Zr3RhCu2Al3 (No. 157), neutral vacancy on the Al sublattice (V_Al), 27-atom cell, μ_i = μ_i(pure element) / AM05 (remark: doubtful: it includes the strain energy of another functional's geometry) / formation energy 3.2 eV
BaRhPtIn2 (No. 129), neutral vacancy on the Ba sublattice (V_Ba), 30-atom cell, μ_i = μ_i(pure element) / MACE-MPA-0 (machine-learned potential) / formation energy 3.2 eV
Cs2NaCrF6 (No. 225), neutral vacancy on the Cr sublattice (V_Cr), 40-atom cell, μ_i = μ_i(pure element) / TM (remark: doubtful: it includes the strain energy of another functional's geometry) / formation energy 11.1 eV
Mg5Ta3N8 (No. 166), neutral vacancy on the Ta sublattice (V_Ta), 32-atom cell, μ_i = μ_i(pure element) / r²SCAN+rVV10 / formation energy 9.2 eV
PdZn7 (No. 225), neutral vacancy on the Zn sublattice (V_Zn) (next to 2 Pd and 10 Zn), 32-atom cell, Pd-rich growth conditions / HSE06 (remark: doubtful: it includes the strain energy of another functional's geometry) / formation energy 0.0 eV
InGa6P2As5 (No. 8), neutral vacancy on the Ga sublattice (V_Ga) (site 6 of 6), 42-atom cell, μ_i = μ_i(pure element) / HSE06 (remark: doubtful: it includes the strain energy of another functional's geometry) / formation energy 4.4 eV
CaCuIn4 (No. 11), neutral vacancy on the Cu sublattice (V_Cu), 24-atom cell, μ_i = μ_i(pure element) / SevenNet-0 (machine-learned potential) / formation energy 0.2 eV
Pd5AuIn3 (No. 193), neutral vacancy on the Pd sublattice (V_Pd) (11-fold site), 36-atom cell, μ_i = μ_i(pure element) / r²SCAN+SOC (remark: doubtful: it includes the strain energy of another functional's geometry) / formation energy 0.6 eV
ordered InAs0.25Sb0.75 (No. 6), neutral Sb interstitial (Sb_i), 32-atom cell, μ_i = μ_i(pure element) / PBEsol / formation energy 1.8 eV
Ca2ZnO3 (Immm), neutral Ca-on-Zn antisite, 30-atom cell, from the pure elements / LDA (remark: doubtful: it includes the strain energy of another functional's geometry) / formation energy -3.9 eV
ordered Cd0.5Zn0.5Se0.75Te0.25 (No. 6), neutral Li interstitial (Li_i), 32-atom cell, μ_i = μ_i(pure element) / r²SCAN+rVV10 / formation energy 0.1 eV
HfGaS (No. 129), neutral vacancy on the Ga sublattice (V_Ga), 24-atom cell, μ_i = μ_i(pure element) / PBEsol / formation energy 1.4 eV
Ti6PdSn (No. 200), neutral vacancy on the Sn sublattice (V_Sn), 32-atom cell, μ_i = μ_i(pure element) / PET-OMat-S (machine-learned potential) / formation energy 3.6 eV
LaPdNiSb2 (No. 129), neutral vacancy on the Pd sublattice (V_Pd), 30-atom cell, μ_i = μ_i(pure element) / r²SCAN+rVV10 / formation energy 1.1 eV
ordered In0.5Al0.5P0.75As0.25 (No. 156), neutral vacancy on the In sublattice (V_In) (site 2 of 2), 32-atom cell, μ_i = μ_i(pure element) / LDA (remark: doubtful: it includes the strain energy of another functional's geometry) / formation energy 4.1 eV
ordered HfS0.25Se1.5Te0.25 (No. 8), neutral vacancy on the Hf sublattice (V_Hf) (next to 2 S, 2 Se and 2 Te), 36-atom cell, μ_i = μ_i(pure element) / PET-OMat-S (machine-learned potential) (remark: doubtful: it includes the strain energy of another functional's geometry) / formation energy 5.6 eV
Ga3Al3N5P (Cm), neutral Al interstitial, 36-atom cell, from the pure elements / r2SCAN / formation energy 4.6 eV
ordered ZnS0.4Se0.2Te0.4 (No. 160), neutral vacancy on the S sublattice (V_S) (site 2 of 2), 40-atom cell, μ_i = μ_i(pure element) / r²SCAN+SOC (remark: doubtful: it includes the strain energy of another functional's geometry) / formation energy 4.1 eV
IrAsTe (No. 198), neutral vacancy on the As sublattice (V_As), 48-atom cell, μ_i = μ_i(pure element) / PBEsol / formation energy 4.0 eV
ordered Sn0.125Si0.875 (No. 11), neutral Cu interstitial (Cu_i), 32-atom cell, Si-rich growth conditions / PET-MAD-S 1.6 (machine-learned potential) / formation energy 1.5 eV
RuCl2Br (Cc), neutral Ru vacancy, 32-atom cell, from the pure elements / rVV10 / formation energy 1.4 eV
Ga2Al4AsSb5 (No. 25), neutral vacancy on the Al sublattice (V_Al) (site 2 of 3), 24-atom cell, μ_i = μ_i(pure element) / PET-OMAD-S+D3(BJ) (machine-learned potential) / formation energy 2.1 eV
NbRhAu (I4mm), neutral Nb vacancy, 27-atom cell, from the pure elements / PET-MAD-S 1.6 (machine-learned potential) / formation energy 2.5 eV
LaIrRhSnP (No. 129), neutral Sn on the Rh site (Sn_Rh), 30-atom cell, μ_i = μ_i(pure element) / r2SCAN / formation energy 2.9 eV
BaTi2Nb2O6 (No. 123), neutral vacancy on the Ti sublattice (V_Ti), 33-atom cell, μ_i = μ_i(pure element) / TM (remark: doubtful: it includes the strain energy of another functional's geometry) / formation energy 4.7 eV
Ti2VPd9 (P4/mmm), neutral Pd vacancy (site 4 of 4), 48-atom cell, from the pure elements / r2SCAN (remark: doubtful: the run may have ended in a false, metastable or unconverged electronic or spin state) / formation energy 2.1 eV
AuCu3-type PuAl3, neutral vacancy on the Pu sublattice (V_Pu), 32-atom cell, Pu-rich growth conditions / PET-OMat-S (machine-learned potential) / formation energy 2.5 eV
Mg3Pd (No. 185), neutral vacancy on the Pd sublattice (V_Pd), 24-atom cell, Mg-rich growth conditions / r²SCAN+D3(BJ)-ATM (remark: doubtful: it includes the strain energy of another functional's geometry) / formation energy 0.8 eV
KSO4 (No. 2), neutral O interstitial (O_i), 24-atom cell, μ_i = μ_i(pure element) / r2SCAN / formation energy 0.9 eV
neptunium diarsenide (NpAs2) (No. 129), neutral vacancy on the As sublattice (V_As) (8-fold site), 24-atom cell, As-rich growth conditions / r2SCAN (remark: doubtful: it includes the strain energy of another functional's geometry) / formation energy 1.1 eV
Ga4Al2P3Sb3 (No. 156), neutral vacancy on the Al sublattice (V_Al) (next to 3 P and 1 Sb), 36-atom cell, μ_i = μ_i(pure element) / TM (remark: doubtful: it includes the strain energy of another functional's geometry) / formation energy 2.8 eV
Rb2ReCl6 (Fm-3m), neutral Cl vacancy, 36-atom cell, from the pure elements / PET-OMat-S (machine-learned potential) (remark: not the ground state) / formation energy 2.9 eV